{"formula": "CuBaTe2S4", "sg": "I-42m, #121", "xc": "r2SCAN meta-GGA", "N(E_F) with SOC [per eV per atom]": 0.39}
{"formula": "SnInAg2Se4", "sg": "Pmn21, #31", "xc": "r²SCAN+rVV10", "N(E_F) with SOC [per eV per atom]": 0.20}
{"formula": "MoWVNb", "sg": "F-43m, #216", "xc": "r2SCAN meta-GGA", "N(E_F) with SOC [per eV per atom]": 0.76}
{"formula": "Zn3Au4Mn2", "sg": "C2/m, #12", "xc": "r2SCAN meta-GGA", "N(E_F) with SOC [per eV per atom]": 0.38}
{"formula": "SnFeNi2O6", "sg": "R3, #146", "xc": "r²SCAN+U", "N(E_F) with SOC [per eV per atom]": 0.19}
{"formula": "PdIrRhFe", "sg": "P4mm, #99", "xc": "r2SCAN meta-GGA", "N(E_F) with SOC [per eV per atom]": 1.00}
{"formula": "AlFeHf", "sg": "P-62m, #189", "xc": "r2SCAN meta-GGA", "N(E_F) with SOC [per eV per atom]": 0.87, "E_coh (SOC) [eV/atom]": 5.02}
{"formula": "Al3GaAu6", "sg": "P21/m, #11", "xc": "r2SCAN meta-GGA", "N(E_F) with SOC [per eV per atom]": 0.23}